* FeNbSe4 (space group P-6m2), +2.4% biaxial strain in the (0001) plane, other dimensions held: LDA electronic density of states near the Fermi level (within about 0.2 eV) 0.767 states/eV per atom, spin polarization P close to the Fermi level -20.50 %, maximum site-projected spin moment 1.604 μB